Simulation summary

[ωB97X-D3(BJ)] transition state for the oxidative addition reaction IrCl(CO)3 + NH3 → IrH(NH2)Cl(CO)3 in the gas phase, on the S = 0 spin surface: N-H distance (breaking bond) = 1.45 Å, N-H Mayer bond order (breaking bond) = 0.30, Ir-N distance (forming bond) = 2.13 Å, Ir-N Mayer bond order (forming bond) = 0.65, Ir-H distance (forming bond) = 1.65 Å, Ir-H Mayer bond order (forming bond) = 0.61
[ωB97X-D3(BJ)] transition state of the gas-phase oxidative addition Ru(tmm)(CO)2 + NH3 → RuH(NH2)(tmm)(CO)2, singlet path; tmm: trimethylenemethane: N-H distance (breaking bond) = 1.84 Å, N-H Mayer bond order (breaking bond) = 0.22, Ru-N distance (forming bond) = 2.15 Å, Ru-N Mayer bond order (forming bond) = 0.71, Ru-H distance (forming bond) = 1.59 Å, Ru-H Mayer bond order (forming bond) = 0.62
[ωB97X-D3(BJ)] gaseous NH2⁻, singlet, anion of: amino radical: N-H distance (center to ligand) = 1.028 Å, H-N-H angle = 103 degrees
[ωB97X-D3(BJ)] oxidative addition reaction CuCl + NH3 → CuH(NH2)Cl in the gas phase (remark: a species has a lower, rearranged form; a species is a high-lying triplet, not what would really form): N-H distance (broken bond, in the product) = 2.49 Å, N-H Mayer bond order (broken bond, in the product) = 0.03, Cu-N distance (new bond in the product) = 1.86 Å, Cu-N Mayer bond order (new bond in the product) = 0.69, Cu-H distance (new bond in the product) = 1.56 Å, Cu-H Mayer bond order (new bond in the product) = 0.76
[ωB97X-D3(BJ)] transition state of the gas-phase oxidative addition WCp2 + NH3 → WH(NH2)Cp2, on the S = 0 spin surface: N-H distance (breaking bond) = 1.36 Å, N-H Mayer bond order (breaking bond) = 0.29, W-N distance (forming bond) = 2.22 Å, W-N Mayer bond order (forming bond) = 0.60, W-H distance (forming bond) = 1.79 Å, W-H Mayer bond order (forming bond) = 0.54
[ωB97X-D3(BJ)] gaseous NH2I, name: iodoamine: N-H distance (center to ligand) = 1.016 Å, N-I distance = 2.048 Å, H-N-H angle = 106 degrees, H-N-I angle = 105 degrees
[ωB97X-D3(BJ)] gas-phase oxidative addition Ru(PhEt) + NH3 → RuH(PhEt)(NH2), PhEt: ethylbenzene: N-H distance (broken bond, in the product) = 2.37 Å, N-H Mayer bond order (broken bond, in the product) = 0.06, Ru-N distance (new bond in the product) = 1.90 Å, Ru-N Mayer bond order (new bond in the product) = 1.04, Ru-H distance (new bond in the product) = 1.62 Å, Ru-H Mayer bond order (new bond in the product) = 0.89
[ωB97X-D3(BJ)] the gas-phase oxidative addition Rh(Me-amd)(CO) + NH3 → RhH(Me-amd)(NH2)(CO), Me-amd: N,N'-dimethylacetamidinate (remark: a species has a lower, rearranged form): N-H distance (broken bond, in the product) = 2.81 Å, N-H Mayer bond order (broken bond, in the product) = 0.03, Rh-N distance (new bond in the product) = 1.95 Å, Rh-N Mayer bond order (new bond in the product) = 0.99, Rh-H distance (new bond in the product) = 1.50 Å, Rh-H Mayer bond order (new bond in the product) = 0.94
[ωB97X-D3(BJ)] oxidative addition reaction Co(CH2CHCH2)(CO)2 + NH3 → CoH(CH2CHCH2)(NH2)(CO)2 in the gas phase (remark: a species has a lower, rearranged form): N-H distance (broken bond, in the product) = 2.36 Å, N-H Mayer bond order (broken bond, in the product) = 0.06, Co-N distance (new bond in the product) = 1.96 Å, Co-N Mayer bond order (new bond in the product) = 0.85, Co-H distance (new bond in the product) = 1.47 Å, Co-H Mayer bond order (new bond in the product) = 0.74
[ωB97X-D3(BJ)] reactant complex of the gas-phase oxidative addition Mo(CH2CHCH2)Cp(CO) + NH3 → MoH(CH2CHCH2)(NH2)Cp(CO), singlet spin state: N-H distance (bond that the reaction breaks) = 1.01 Å, N-H Mayer bond order (bond that the reaction breaks) = 0.97, Mo-N distance (bond that the reaction forms) = 2.28 Å, Mo-N Mayer bond order (bond that the reaction forms) = 0.39, Mo-H distance (bond that the reaction forms) = 2.78 Å, Mo-H Mayer bond order (bond that the reaction forms) = 0.00
[ωB97X-D3(BJ)] reactant complex of the gas-phase oxidative addition Ru(C2H5)Cp(CO) + NH3 → RuH(C2H5)(NH2)Cp(CO), singlet spin state: N-H distance (bond that the reaction breaks) = 1.02 Å, N-H Mayer bond order (bond that the reaction breaks) = 0.96, Ru-N distance (bond that the reaction forms) = 2.15 Å, Ru-N Mayer bond order (bond that the reaction forms) = 0.44, Ru-H distance (bond that the reaction forms) = 2.66 Å, Ru-H Mayer bond order (bond that the reaction forms) = 0.02
[ωB97X-D3(BJ)] oxidative addition reaction Mo(C6H6)(CO)2 + NH3 → MoH(C6H6)(NH2)(CO)2 in the gas phase: N-H distance (broken bond, in the product) = 3.61 Å, N-H Mayer bond order (broken bond, in the product) = 0.00, Mo-N distance (new bond in the product) = 2.13 Å, Mo-N Mayer bond order (new bond in the product) = 1.00, Mo-H distance (new bond in the product) = 1.71 Å, Mo-H Mayer bond order (new bond in the product) = 0.81